Calculated properties

Compound  Symmetry  Case  Functional  Remark  Hall carrier concentration nH at 295 K (from the magnitude of the mean RH) [×10²² cm⁻³]  Hall mobility at 295 K normalized to a 1 nm mean free path [cm2/V·s]
tetragonal Hf₂Pd₂In  P4/mbm  r2SCAN structure  PBEsol + Boltzmann transport with a constant mean free path  the same calculation in r2SCAN missed its lab check; so anisotropic that a polycrystal's value can lie far from the mean  3.24  1.18
LaAuAl3  I4mm  r2SCAN structure  LAK + Boltzmann transport with a constant mean free path  the same calculation in r2SCAN missed its lab check  1.66  1.66
orthorhombic ZrNiSi  Pnma  r2SCAN structure, axes b < a < c  r2SCAN + Boltzmann transport with a constant mean free path  this method missed its lab check; the bands' parts of the mean Hall coefficient nearly cancel, so unequal scattering could change even its sign  0.329  2.08
hexagonal Hf₂PbC  P6₃/mmc  r2SCAN structure  r2SCAN + SOC + Boltzmann transport with a constant mean free path  the same calculation in r2SCAN missed its lab check; so anisotropic that a polycrystal's value can lie far from the mean  1.81  2.42
fcc Au  -  r2SCAN structure  HSE06 + Boltzmann transport with a constant mean free path  the same calculation in r2SCAN missed its lab check  9.42  0.773
L21 Cu₂ZrIn  -  r2SCAN structure  PBEsol + Boltzmann transport with a constant mean free path  the same calculation in r2SCAN missed its lab check  2.75  1.74
hexagonal Zr₅CuSb₃  P6₃/mcm  r2SCAN structure  r2SCAN + Boltzmann transport with a constant mean free path  this method missed its lab check; so anisotropic that a polycrystal's value can lie far from the mean  1.36  1.95
orthorhombic ZrIr  Cmcm  r2SCAN structure, axes a < c < b  LAK + Boltzmann transport with a constant mean free path  the same calculation in r2SCAN missed its lab check; so anisotropic that a polycrystal's value can lie far from the mean  1.15  3.11
KNb4O5F  P4/mmm  r2SCAN structure  PBEsol + Boltzmann transport with a constant mean free path  the same calculation in r2SCAN missed its lab check; so anisotropic that a polycrystal's value can lie far from the mean  1.90  1.06
hexagonal Nb₅N₆  P6₃/mcm  r2SCAN structure  LAK + Boltzmann transport with a constant mean free path  the same calculation in r2SCAN missed its lab check  1.74  1.94
Lu4NiGa12  Im-3m  r2SCAN structure  PBEsol + Boltzmann transport with a constant mean free path  the same calculation in r2SCAN missed its lab check; the mean Hall coefficient's sign depends on the scattering that is assumed  3.91  0.483
CaCo2Si2  I4/mmm  r2SCAN structure  HSE06 + Boltzmann transport with a constant mean free path  the same calculation in r2SCAN missed its lab check  16.2  0.235
CaPdPb  Pnma  r2SCAN structure, axes b < a < c  LAK + Boltzmann transport with a constant mean free path  the same calculation in r2SCAN missed its lab check  2.82  1.09
hexagonal YPdZn  P6̄2m  r2SCAN structure  HSE06 + Boltzmann transport with a constant mean free path  the same calculation in r2SCAN missed its lab check; so anisotropic that a polycrystal's value can lie far from the mean  4.58  0.924
monoclinic AuAl  P2₁/m  r2SCAN structure, axes b < a < c  PBEsol + Boltzmann transport with a constant mean free path  the same calculation in r2SCAN missed its lab check; so anisotropic that a polycrystal's value can lie far from the mean  11.6  0.408
L12 YPd₃  -  r2SCAN structure  r2SCAN + Boltzmann transport with a constant mean free path  this method missed its lab check  4.59  0.818